[HSE] tetragonal VNi2 in I4/mmm: calculated energy band gap = 0.00 eV
[rSCAN] triclinic ZnAs2F12 in P-1: calculated energy band gap = 5.18 eV
[HSE] monoclinic IrHgTe4 in P2/m: calculated energy band gap = 0.00 eV
[HISS] trigonal La2Au6Tl in P-3m1: calculated energy band gap = 0.00 eV
[LDA] Au6ZnGa in Fmmm: calculated energy band gap = 0.00 eV
[HLE16] trigonal RbMgCrBr6 in P312: calculated energy band gap = 1.29 eV
[r2SCAN+rVV10] HfSnPt2S8 in P2/m, on the lattice of HfSnPt2Se8: calculated energy band gap = 1.02 eV
[LAK] hexagonal WNb2S6 in P-6m2, at 0.5 GPa: calculated energy band gap = 0.00 eV
[WC] tetragonal Ni2CoAl4 in P4/mmm: calculated energy band gap = 0.00 eV
[HSEsol] tetragonal Ag2LiSbTe4 in I-42m: calculated energy band gap = 0.72 eV
[HSE] LiZr4In in Cmmm: calculated energy band gap = 0.00 eV
[r²SCAN] scandium trichloride, 2D form: calculated energy band gap = 4.39 eV
[LDA] orthorhombic Na2FeBr4 in Cmmm, spin spiral, turn angle 120°: calculated energy band gap = 0.00 eV
[vdW-DF-cx] rhombohedral Ga2B2P3Sb in R3m, +4.5% (0001) biaxial strain: calculated energy band gap = 0.18 eV
[SCAN] monoclinic Zr4NiPdP2 in Pm: calculated energy band gap = 0.00 eV
[HSE] orthorhombic Zr2Ag2Mg3Sn in Fmmm: calculated energy band gap = 0.00 eV
[HSE] rhombohedral RuAgF6 in R-3, +2.4% strain applied along the [0001] axis: calculated energy band gap = 2.44 eV
[GGA-PBEsol] monoclinic Fe2PtPd4Ni5 in Pm: calculated energy band gap = 0.00 eV
[GW (G₀W₀@PBE)] ferroelectric lithium metatantalate in R3c: calculated energy band gap = 5.28 eV [measured: band gap 4.8 eV]
[HISS] GdY3Ti4O12 in Pm (remark: not the ground state; doubtful): calculated energy band gap = 3.22 eV
[GGA-PBEsol] triclinic CdBiAsO5 in P-1, -1.5% (001) biaxial strain: calculated energy band gap = 2.91 eV
[HSE] Sr2ScAuO6 in Fm-3m, at 6 GPa: calculated energy band gap = 3.46 eV
[MS2] monoclinic Nb2TaMo6 in C2/m, -3% strain applied along the [100] axis: calculated energy band gap = 0.00 eV
[N12-SX] rhombohedral lead zirconium oxide in R-3, +1.5% strain applied along the [0001] axis: calculated energy band gap = 4.05 eV
[r2SCANh] rhombohedral SnBiSe3 in R-3, +1.6% (0001) biaxial strain, out-of-plane dimension fixed: calculated energy band gap = 0.74 eV
[LDA] YScN2 in C2: calculated energy band gap = 0.00 eV
[r2SCANh] monoclinic KInP2S7 in C2, at 0.5 GPa: calculated energy band gap = 3.20 eV
[WC] orthorhombic Ba2ScNbO6 in Amm2, -1.5% (010) biaxial strain: calculated energy band gap = 1.21 eV
[PBEsol+D3] trigonal In4Al2NAs5 in P3m1, -3% (0001) biaxial strain, out-of-plane dimension fixed: calculated energy band gap = 0.00 eV
[HSE] tetragonal VFe in P4/nmm (remark: doubtful): calculated energy band gap = 0.00 eV
[HISS] RbBr in R3m: calculated energy band gap = 5.75 eV [measured: RbBr (NaCl structure, Fm-3m): band gap 7.2 eV]
[HSE] triclinic Ag4CdHgSn2S4Se4 in P1, at 2 GPa: calculated energy band gap = 0.93 eV